Computed values

| Compound | Space group | System | Method | Remark | Result |
|---|---|---|---|---|---|
| ScRh3 | Pm-3m | - | RPBE + Boltzmann transport with electron-phonon scattering | the same calculation in r2SCAN missed its lab check on Hall coefficients for a constant mean free path | low-field ordinary Hall constant at 295 K (positive if hole-like) 2.23 ×10⁻¹⁰ m³/C; lattice-scattering-limited Hall mobility at 295 K 14 cm²/(V s) |
| a shorted capacitor of polar (Pca21) ZrO2 (001) between W(110) electrodes | - | 8 cation planes thick, bcc W strained to fit the film, abrupt single-domain model, polarization counted from cubic fluorite | RPBE on r2SCAN+rVV10 geometries | the same calculation in HSE06 missed its lab check | n-type SBH (polarization away from the interface) 1.45 eV; electron Schottky barrier height with polarization pointing toward the interface 1.58 eV; hole barrier Φ$_h$ at the interface with negative bound polarization charge 2.50 eV; hole Schottky barrier height with polarization pointing toward the interface 2.38 eV |